| compound | symmetry | case | functional | remark | result |
|---|---|---|---|---|---|
| Cs2ZrCl4Br2 | C2/m | - | r2SCAN | - | lowest optical phonon at the zone centre (negative if imaginary) 34.86 cm⁻¹; mean electronic relative permittivity 3.027; long-wavelength refractive index (mean over directions) 1.740 |
| tetragonal HfSnS₄ | I4̄, no. 82 | - | r2SCAN | - | lowest optical phonon at the zone centre (negative if imaginary) 71.37 cm⁻¹; mean lattice thermal conductivity at 300 K 1.276 W/(m K); lattice thermal conductivity across the c axis at 300 K 1.043 W/(m K); lattice thermal conductivity along the c axis at 300 K 1.744 W/(m K); mean lattice thermal conductivity at 300 K with a single isotope of each element 1.280 W/(m K) |
| spinel CdIn₂O₄ | - | +2% biaxial strain parallel to (110) | PBEsol | - | lowest optical phonon at the zone centre (negative if imaginary) 78.46 cm⁻¹ |
| monoclinic BaAs₂ | P2₁/m, no. 11 | - | MACE-MPA-0 (machine-learned potential) | doubtful: it relaxed to a cell whose proportions differ from the given one's by over 8% | lowest optical phonon at the zone centre (negative if imaginary) 37.80 cm⁻¹ |
| spinel MgTi₂O₄ | - | +3% biaxial strain parallel to (110) | HSE06 | - | lowest optical phonon at the zone centre (negative if imaginary) -211.9 cm⁻¹ |
| rhombohedral LaPdGaAl | R3m, no. 160 | - | PBEsol | - | lowest optical phonon at the zone centre (negative if imaginary) 91.99 cm⁻¹; resistivity from phonons at 300 K (in the basal plane) 24.78 μΩ cm; resistivity from phonons at 300 K (along c) 80.47 μΩ cm; electron-phonon coupling constant λ 0.438; electrons' mean free path at 300 K 5.774 nm |
| Rb2SnTeO6 | R3 | on the lattice of K2SnTeO6 | PBEsol | - | lowest optical phonon at the zone centre (negative if imaginary) 108.1 cm⁻¹; mean electronic relative permittivity 3.405; long-wavelength refractive index (mean over directions) 1.845; birefringence (extraordinary less ordinary index) -0.149 |
| InZrCu4 | F-43m | - | HSE06 | - | lowest optical phonon at the zone centre (negative if imaginary) 97.68 cm⁻¹ |
| CaPdNiP2 | I-4m2 | +1.2% uniaxial strain along [001] | HSE06 | - | lowest optical phonon at the zone centre (negative if imaginary) 97.32 cm⁻¹ |
| monoclinic Mg₂Hf₂AsP₃ | Pm, no. 6 | - | PBEsol | - | lowest optical phonon at the zone centre (negative if imaginary) 57.17 cm⁻¹ |
| sudovikovite (PtSe₂) | - | under +1.5% shear between [112̄0] and [0001] | r²SCAN+D3(BJ) | - | lowest optical phonon at the zone centre (negative if imaginary) 176.5 cm⁻¹ |
| tetragonal WNi₄ | I4/m, no. 87 | +2% strain along [100], no Poisson relaxation | PBEsol | - | lowest optical phonon at the zone centre (negative if imaginary) 174.0 cm⁻¹ |
| monoclinic C₂H₆Zn | P2₁/c, no. 14 | 1.5 GPa | rVV10 | - | lowest optical phonon at the zone centre (negative if imaginary) 64.50 cm⁻¹ |
| trigonal Ca₂Au₂AsP | P3m1, no. 156 | - | HSE06 | doubtful | lowest optical phonon at the zone centre (negative if imaginary) 40.00 cm⁻¹ |
| tetragonal Na₂CsNbO₄ | I4̄2m, no. 121 | -1% biaxial strain parallel to (001) | HSE06 | - | lowest optical phonon at the zone centre (negative if imaginary) 88.02 cm⁻¹ |
| monoclinic K₂YBiS₄ | P2/m, no. 10 | under uniaxial strain of +1.5% in the [100] direction | PET-OMAD-S (machine-learned potential) | - | lowest optical phonon at the zone centre (negative if imaginary) 59.67 cm⁻¹ |